DFT results

amorphous HfO2 with 6.7 OH per nm², reaction CoCp2 → Co(C5H5)* + C5H5* (CoCp2 = bis(cyclopentadienyl)cobalt), 1.19 nm² cell / r²SCAN+rVV10 (remark: a structure isn't fully relaxed; its electronic state is in doubt; one patch of a glass that a learned potential made) / length of the new Co-O bond in the product: 2.01 Å / length of the new C-Hf bond in the product: 2.49 Å